PBEsol on r²SCAN+rVV10 geometries predicts that perovskite BaTiO3 ((001) film at -3% biaxial strain, space group P4mm, pseudocubic axes a ≤ b) (remark: not checked against measurements) has a ⟨Z*_aa⟩ of Ba of 2.76 e, a mean Ba BEC along b of 2.76 e, a mean Z*_cc(Ba) of 2.92 e, a ⟨Z*_aa⟩ of Ti of 6.92 e, a mean Ti BEC along b of 6.92 e and a mean Z*_cc(Ti) of 4.80 e.
PBEsol on r²SCAN+rVV10 geometries predicts that Ba-alloyed SrTiO3 perovskite with 3 Ba on the Sr sublattice per 4 formula units (lowest arrangement found, (110) film at -2% biaxial strain, space group Pmm2, pseudocubic axes a ≤ b) (remark: not checked against measurements; for one orientation of the dopants) has a ⟨Z*_aa⟩ of Ba of 2.81 e, a mean Ba BEC along b of 2.81 e, a mean Z*_cc(Ba) of 2.76 e, a ⟨Z*_aa⟩ of Sr of 2.61 e, a mean Sr BEC along b of 2.61 e and a mean Z*_cc(Sr) of 2.59 e.
PBEsol on r²SCAN+rVV10 geometries gives perovskite-type BaTiO3 co-doped on the Ti sublattice with 1 Y and 1 Nb per 8 formula units (lowest arrangement found, stress-free, space group Cm, pseudocubic axes a ≤ b ≤ c) (remark: not checked against measurements) a ⟨Z*_aa⟩ of Ba of 2.77 e, a mean Ba BEC along b of 2.77 e, a mean Z*_cc(Ba) of 2.84 e, a ⟨Z*_aa⟩ of Ti of 5.79 e, a mean Ti BEC along b of 5.79 e and a mean Z*_cc(Ti) of 5.24 e.
PBEsol on r²SCAN+rVV10 geometries predicts that BaSnO3 crystallized in a perovskite lattice ((110) film at -2% biaxial strain, space group Cmmm, pseudocubic axes a ≤ b) (remark: not checked against measurements; functionals give different space groups) has a ⟨Z*_aa⟩ of Ba of 2.78 e, a mean Ba BEC along b of 2.79 e, a mean Z*_cc(Ba) of 2.80 e, a ⟨Z*_aa⟩ of Sn of 4.43 e, a mean Sn BEC along b of 4.42 e and a mean Z*_cc(Sn) of 4.38 e.
PBEsol on r²SCAN+rVV10 geometries gives Ba-alloyed SrTiO3 perovskite with 3 Ba on the Sr sublattice per 4 formula units (lowest arrangement found, (111) film clamped to the lattice of SrRuO3, space group Pm, pseudocubic axes a ≤ b ≤ c) (remark: not checked against measurements; for one orientation of the dopants) a ⟨Z*_aa⟩ of Ba of 2.78 e, a mean Ba BEC along b of 2.79 e, a mean Z*_cc(Ba) of 2.79 e, a ⟨Z*_aa⟩ of Sr of 2.61 e, a mean Sr BEC along b of 2.60 e and a mean Z*_cc(Sr) of 2.60 e.
PBEsol on r²SCAN+rVV10 geometries predicts that BaZrO3 crystallized in a perovskite lattice (stress-free, space group I4/mcm, pseudocubic axes a ≤ b ≤ c) (remark: not checked against measurements; its symmetry isn't settled) has a ⟨Z*_aa⟩ of Ba of 2.74 e, a mean Ba BEC along b of 2.74 e, a mean Z*_cc(Ba) of 2.76 e, a ⟨Z*_aa⟩ of Zr of 6.10 e, a mean Zr BEC along b of 6.10 e and a mean Z*_cc(Zr) of 6.11 e.
PBEsol on r²SCAN+rVV10 geometries gives Ba-alloyed SrTiO3 perovskite with 1 Ba on the Sr sublattice per 4 formula units ((110) film at -2% biaxial strain, space group Pmm2, pseudocubic axes a ≤ b) (remark: not checked against measurements; for one orientation of the dopants; its symmetry isn't settled) a ⟨Z*_aa⟩ of Ba of 2.78 e, a mean Ba BEC along b of 2.78 e, a mean Z*_cc(Ba) of 2.74 e, a ⟨Z*_aa⟩ of Sr of 2.58 e, a mean Sr BEC along b of 2.58 e and a mean Z*_cc(Sr) of 2.57 e.
PBEsol on r²SCAN+rVV10 geometries gives perovskite BaTiO3 with 6 Hf for Ti in 8 formula units (one quasi-random cell, stress-free, space group P4mm, pseudocubic axes a ≤ b ≤ c) (remark: not checked against measurements) a ⟨Z*_aa⟩ of Ba of 2.75 e, a mean Ba BEC along b of 2.75 e, a mean Z*_cc(Ba) of 2.79 e, a ⟨Z*_aa⟩ of Hf of 6.12 e, a mean Hf BEC along b of 6.12 e and a mean Z*_cc(Hf) of 5.87 e.